According to DFT (r2SCAN), interstitial In (In_i) diffusion in hexagonal germanium oxide (path: the lowest for long-range travel along one line, charge +3) (remark: an unconfirmed saddle; not checked against measurements) has a migration energy barrier of 0.44 eV.

At the RPBE level, the Si adatom on MoSi2(001) (C11b phase, Si-terminated) (ideal cut, lowest-energy termination) (remark: the same calculation in r2SCAN missed its lab check on pure metals' adatoms; this ideal face wouldn't be stable in equilibrium) shows a migration energy barrier of 0.73 eV.

According to DFT-PBEsol, diffusion of the interstitial C along the coincidence interface of Al-terminated θ-CuAl2(001) with O-terminated α-quartz SiO2(0001) (matched at 3:5 surface cells, rotated by 15°, SiO2 strained by 3.5% and -0.4%) (remark: the same calculation in r2SCAN missed its lab check; an idealized interface; some host atoms leave their sites in the lowest form) has a diffusion barrier along [010] of 1.49 eV, a diffusion barrier along [-100] of 1.49 eV, a lowest-direction migration energy relative to bulk of 0.77 eV and a migration barrier in the easiest direction minus the bulk's, plus the segregation energy of -0.14 eV.

At the RPBE level, diffusion of the pair of substitutional Ge and a vacancy on Si sites along the (114)[1-10] symmetric tilt grain boundary in C11b WSi2 (remark: not checked against measurements) shows a diffusion barrier along [1-10] of 1.79 eV, a diffusion barrier along [22-1] of 2.62 eV and a lowest-direction migration energy relative to bulk of 1.04 eV.

At the DFT-PBEsol level, diffusion of the O interstitial or interstitialcy in bulk WC-type TaN (remark: not checked against measurements) shows an activation energy for migration of 3.60 eV.

At the hybrid DFT (HSE06) level, interstitial Co (Co_i) diffusion in 3C-carborundum (path: the lowest for long-range travel, charge +1) (remark: not checked against measurements) shows a migration energy barrier of 2.16 eV, a migration volume (positive if pressure raises the barrier) of 3.3 Å³, a dE_m/dε for in-plane biaxial strain, (001) plane (ε > 0 in tension, min. over orientations) of -95 meV/%, a biaxial strain sensitivity of the activation energy for migration, (001) plane, tension positive, signed maximum over orientations of -34 meV/%, a minimum strain derivative of the migration barrier over orientations, uniaxial stress along [110] (tensile strain positive) of -116 meV/% and a (∂E_m/∂ε)_max over orientations, uniaxial stress along [110], tension positive of 49 meV/%.

At the DFT (r2SCAN) level, V_P-mediated S_P diffusion in gallium(III) phosphide (path: the lowest for long-range travel, charge -2) (remark: not checked against measurements) shows a migration energy barrier of 3.02 eV.

At the RPBE on r2SCAN geometries level, interstitial Re (Re_i) diffusion in tungsten mononitride [No. 221] (remark: not checked against measurements) shows an E_m (3D) of 4.99 eV, a highest saddle-point energy along the Re diffusion path relative to bulk Re of 6.64 eV, an energy of the true interstitial relative to the lowest-energy configuration, in which it occupies a host site of 0.19 eV and a diffusion barrier between interstitial sites, excluding paths that rest on a host atom's site of 8.89 eV.

According to optB86b-vdW on r2SCAN geometries, interstitial Zn (Zn_i) diffusion in Ti2CN [No. 141] (an ordered alloy) (remark: not checked against measurements) has a diffusion barrier along [100] of 1.41 eV, an E_m (3D) of 1.65 eV and a highest saddle-point energy along the Zn diffusion path relative to bulk Zn of 9.38 eV.

According to DFT-PBEsol, interstitial In (In_i) diffusion in zircon-type ZrSiO4 (path: the lowest for long-range travel along one line, charge +1) (remark: not checked against measurements) has a migration energy barrier of 0.12 eV, a migration volume (positive if pressure raises the barrier) of -0.2 Å³, a slope of migration energy vs. tensile biaxial strain in the (001) plane of 11 meV/% and a slope of the hopping barrier versus tensile strain for uniaxial loading along [100] of 5 meV/%.

At the RPBE on r2SCAN geometries level, Sc migration by the vacancy mechanism in Au [Fm-3m] (on Au's site, paired with a vacancy of Au) (remark: not checked against measurements) shows an E_m (3D) of 0.88 eV, a peak energy of the highest impurity–vacancy exchange step, measured from the most strongly bound impurity–vacancy pair of 0.88 eV and an impurity–vacancy binding energy (positive if attractive) of 0.03 eV.

According to RPBE on r2SCAN geometries, Ca migration by the vacancy mechanism in Ag [Fm-3m] (on Ag's site, paired with a vacancy of Ag) (remark: not checked against measurements) has an E_m (3D) of 0.48 eV, a peak energy of the highest impurity–vacancy exchange step, measured from the most strongly bound impurity–vacancy pair of 0.19 eV and an impurity–vacancy binding energy (positive if attractive) of 0.15 eV.

According to DFT (r2SCAN), V_B-mediated Y_B diffusion in c-boron nitride (path: the lowest for long-range travel, charge -3) (remark: not checked against measurements) has a migration energy barrier of 4.80 eV, a migration volume (positive if pressure raises the barrier) of 1.0 Å³, a dE_m/dε for in-plane biaxial strain, (001) plane (ε > 0 in tension, min. over orientations) of -155 meV/%, a biaxial strain sensitivity of the activation energy for migration, (001) plane, tension positive, signed maximum over orientations of 195 meV/%, a minimum strain derivative of the migration barrier over orientations, uniaxial stress along [110] (tensile strain positive) of -228 meV/% and a (∂E_m/∂ε)_max over orientations, uniaxial stress along [110], tension positive of 230 meV/%.

According to RPBE, diffusion of the pair of substitutional S and a vacancy on Si sites along the (011) twin boundary in MnP-type NiSi (remark: not checked against measurements) has a diffusion barrier along [100] of 1.33 eV, a diffusion barrier along [01-1] of 1.33 eV, a lowest-direction migration energy relative to bulk of -0.04 eV and a migration barrier in the easiest direction minus the bulk's, plus the segregation energy of -0.28 eV.

At the PBEsol on r2SCAN geometries level, Mn migration by the interstitial mechanism in V2AlC [P63/mmc] (remark: not checked against measurements) shows a migration barrier within the (001) plane of 0.35 eV, an upper limit on the migration energy for diffusion in all three dimensions of 4.16 eV and a highest saddle-point energy along the Mn diffusion path relative to bulk Mn of 3.78 eV.

According to DFT (r2SCAN), Ni diffusion by exchange with a vacancy in titanium monosilicide [No. 62] (on Si's site, paired with a vacancy of Si, axes b < c < a) (remark: not checked against measurements; an upper bound; activation energies built on it missed their lab check) has a diffusion barrier along [010] of 2.89 eV, an upper limit on the migration energy for diffusion in all three dimensions of 2.99 eV and a peak energy of the highest impurity–vacancy exchange step, measured from the most strongly bound impurity–vacancy pair of 1.30 eV.